Calculated properties

| formula | space group | case | method | remark | result |
|---|---|---|---|---|---|
| monoclinic IrRhSi2 | P21/m | (1,1) superlattice | SCAN | - | DOS within ~0.4 eV of EF 0.320 states/eV per atom |
| orthorhombic Zr4In2AlGa | Cmmm | (2,2) superlattice | r2SCAN | doubtful: the k-mesh, or the interpolation on it, may be too coarse | DOS within ~0.4 eV of EF 0.605 states/eV per atom |
| tetragonal Ti2MoCu | P4/mmm | - | PBEsol | - | DOS within ~0.4 eV of EF 0.959 states/eV per atom |
| tetragonal CaAu3Ga | I4mm | - | HSE06 | - | DOS within ~0.4 eV of EF 0.319 states/eV per atom |
| cubic Ta6RhSb | Pm-3 | (1,1) superlattice | HSE06 | - | DOS within ~0.4 eV of EF 0.832 states/eV per atom |
| orthorhombic RhPt2Ga2 | Cmmm | - | WC | - | DOS within ~0.4 eV of EF 0.316 states/eV per atom |
| trigonal TaNbS4 | P-3m1 | (1,1) superlattice | LDA | - | DOS within ~0.4 eV of EF 0.463 states/eV per atom |
| tetragonal LaCoGeP | P4/nmm | - | HISS | - | DOS within ~0.4 eV of EF 0.276 states/eV per atom |
| Ag2Cd2InGa | Pm | - | LDA | - | DOS within ~0.4 eV of EF 0.314 states/eV per atom |
| NbSeS | P-3m1 | 2 + 2 superlattice | rev-vdW-DF2 | - | DOS within ~0.4 eV of EF 0.542 states/eV per atom |
| tetragonal AlInSe2 | P4/mmm | (1,1) superlattice | LDA | - | DOS within ~0.4 eV of EF 0.430 states/eV per atom |
| tetragonal Zr8Cu2AsP | P422 | (1,1) superlattice | LDA | - | DOS within ~0.4 eV of EF 0.939 states/eV per atom |
| A15 V3Si | Pm-3n | - | rVV10 | - | DOS within ~0.4 eV of EF 1.261 states/eV per atom |
| monoclinic Sc4Zn2SeS | C2/m | (2,2) superlattice | PBEsol | - | DOS within ~0.4 eV of EF 0.636 states/eV per atom |
| tetragonal La2PdPtGa2N2 | P-4m2 | (1,1) superlattice | WC | - | DOS within ~0.4 eV of EF 0.336 states/eV per atom |
| L10 CoNi | - | (1,1) superlattice | GW (G₀W₀@PBEsol) | - | DOS within ~0.4 eV of EF 1.073 states/eV per atom; degree of spin polarisation around EF -69.60 % |
| Cr2FeAl | Immm | - | rSCAN | - | DOS within ~0.4 eV of EF 0.681 states/eV per atom |
| trigonal YCu3AsP | P3m1 | (1,1) superlattice | SCAN+rVV10 | doubtful: the cell may not be fully relaxed | DOS within ~0.4 eV of EF 0.097 states/eV per atom |
| orthorhombic TiTaRe2Mo2 | Imm2 | (1,1) superlattice | TM | - | DOS within ~0.4 eV of EF 1.048 states/eV per atom |
| hexagonal close-packed titanium | - | - | r2SCAN+rVV10 | - | DOS within ~0.4 eV of EF 1.121 states/eV per atom |
| NbPt3 | I4/mmm | - | r2SCAN | - | DOS within ~0.4 eV of EF 0.510 states/eV per atom |
| orthorhombic PrFeGe2 | Cmcm | - | PBEsol | - | DOS within ~0.4 eV of EF 1.894 states/eV per atom; degree of spin polarisation around EF 70.20 %; maximum local spin moment 1.908 Bohr magnetons |
| orthorhombic InGaBiAs | Pmm2 | (3,3) superlattice | TASK | - | DOS within ~0.4 eV of EF 0.052 states/eV per atom |
| tetragonal BaSrCu6Si2 | P-4m2 | (1,1) superlattice | MS-PBEl | - | DOS within ~0.4 eV of EF 0.413 states/eV per atom |